Simulation summary

* a-InZnO (In:Zn = 1:5), O atom (bonded to 1 In and 3 Zn at 1.93 to 2.29 Å) (the lower in coupling of 2 such), quenched, defect-free, sample ID 3: LAK on r2SCAN geometries (remark: such values missed their lab check; a learned potential made the glass; the sign means little, as η is near 1) ¹⁷O QCC (C_Q) -2.18 MHz
* transfer of one hydrogen atom from SiH3CH3* to the surface, leaving SiH2CH3*, on NiSi(111) (Ni/Si-terminated, 2.6 preadsorbed PF3/nm²), cell cross-section 1.16 nm^2: RPBE//rev-vdW-DF2 TS energy vs. gas-phase reactant 1.04 eV, transition-state energy relative to that on the clean surface, both referenced to the gas phase 0.57 eV
* C (space group Fd-3m), Si on C's site next to interstitial H, net spin 0 μB at charge +1 and 1 μB at charge 0, in a metastable form at charge +1: DFT (r2SCAN) (remark: the pair isn't bound at some charges) configuration-coordinate difference ΔQ between the q = +1 and q = 0 equilibrium geometries 2.51 amu^½ Å, maximum atomic displacement between charge states +1 and 0 1.19 Å
* galena (PbS) (space group Fm-3m), Bi_S center: hybrid DFT (HSE06) (remark: a charge may not be stable; a further charge may be stable; this method missed its lab check) maximum stable charge state 3 e, q_min (lowest stable charge state) -1 e
* HfO2 (space group Pca21), La on Hf's site next to Ta on Hf's site, in its lowest form at each charge: hybrid DFT (HSE06) (remark: not checked against measurements) formation energy change ΔE_form of the defect in charge state 0 for a -1.5% hydrostatic change in cell volume 227 meV, formation energy change ΔE_form of the defect in charge state 0 for a +1.5% hydrostatic change in cell volume -228 meV, change in defect formation energy at -2% biaxial strain in the (001) plane for charge state 0 396 meV, change in defect formation energy at +2% biaxial strain in the (001) plane for charge state 0 -434 meV, formation energy relative to the unstrained crystal at -1% strain under [100] uniaxial stress, defect charge 0 66 meV, formation energy relative to the unstrained crystal at +1% strain under [100] uniaxial stress, defect charge 0 -70 meV
* tantalum (110) surface, bare before adsorption, with 1.1 × 10¹⁴ O atoms/cm² adsorbed, 0.92 nm^2 surface supercell: r2SCAN+rVV10 (remark: from a provisional projection) ⟨ICOHP⟩ of intact Ta–Ta back bonds, before modification, surface Ta sites taking up 1 added O -2.38 eV, post-modification mean ICOHP of surviving Ta-Ta back bonds at surface Ta bonded to 1 added O -2.04 eV
* RuTi (space group Pm-3m), K migration by the vacancy mechanism, on Ti's site, paired with a vacancy of Ti: optB86b-vdW on r2SCAN geometries (remark: not checked against measurements; an upper bound; activation energies built on it missed their lab check) activation energy for migration in three dimensions 2.61 eV, highest saddle-point energy for solute jumps, relative to the most stable solute–vacancy pair 0.74 eV
* ferroelectric TaLiO3 (space group R3c), Se_O center: r2SCAN with HSE06 band edges (remark: a further charge may be stable) maximum stable charge state 4 e, q_min (lowest stable charge state) 0.00 e
* Cl/Si0.5Ge0.5(100)-(2×1) at a coverage of one Cl on each dimer atom, etch step (*Si)SiCl3 → *SiCl + SiCl2(g) (SiCl2 leaving; once the site has reacted with 2 Cl2), at the Si (initially Cl 2.05/2.05/2.06 Å, Si 2.46 Å) where the 2.06 Å and 2.46 Å bonds break, 1.22 nm² cell area: HSE06-D3(BJ)//r2SCAN+rVV10 with a ωB97M-V cluster correction (remark: not checked against measurements; includes the strain of a crowded layer; may include the relief of strain in an etched pit; one random arrangement of the alloy) ΔE_rxn to the adsorbed (pre-desorption) products 0.55 eV
* 3-atom magnesium cluster supported on monolayer PtSe2 in the 1T phase, no reaction with the surface: DFT (PBEsol) (remark: the same calculation in r2SCAN+rVV10 missed its lab check; rests on an intact structure that is metastable against reacting with the surface) relative energy of the upright or heaped isomer with respect to the flat-lying isomer 0.32 eV
* c-Si, Sn_Si-Au_Si pair, charge 0, spin 1/2, about Cs symmetry, nucleus: Si with 3 Si at 2.32 to 2.36 Å and 1 Au at 2.36 Å, 4.13 Å from the atom with the most spin: r2SCAN on HSE06 geometries Voronoi atomic spin population ρ -0.006 electrons
* a-InZnO (In:Zn = 1:3), O atom (bonded to 4 Zn; to 3 Zn without the defect; 3.25 Å from the defect) at an O vacancy holding two H (charge +2; as one H on metal and a hydroxyl; the missing O was bonded to 4 Zn; nearest metals Zn at 1.9 Å, Zn at 1.9 Å, Zn at 2.1 Å, Zn at 3.2 Å and Zn at 3.4 Å): DFT (r2SCAN) (remark: such values missed their lab check; a learned potential made the glass) ¹⁷O QCC (C_Q) -2.02 MHz, η (EFG) 0.67